First-principles data

When the band of the Si-O stretch of OH bonded to Si (mixed with the motion of the slab's own bonds; bend of OH bonded to Si; the higher in wavenumber of 2 such; 2 modes per cell) at the reacting site after the step O-HfBr3* + H2O → O-HfBr2(OH)* + HBr (earlier: HfBr4 binds at O-H and loses Br as HBr) on hydroxylated (101) face of α-cristobalite SiO2 with 4.9 OH nm⁻² present as single silanols (computational cell 1.6 nm² in area) is calculated with rev-vdW-DF2 (remark: the product may have lower forms), the mean length of the stretching bonds is 1.644 Å.